Simulation summary

| Compound | Space group | Functional | Elastic shear modulus [GPa] | Young's modulus [GPa] |
|---|---|---|---|---|
| AlTiBO₅ | Pnnm | r2SCAN+U | 80 | 209 |
| antiperovskite Mg₃SbN | - | r2SCAN meta-GGA | 68 | 162 |
| TaGeAs | P4/nmm | r2SCAN meta-GGA | 106 | 261 |
| BaPbMg₃F₁₀ | C2/m | r2SCAN meta-GGA | 36 | 93 |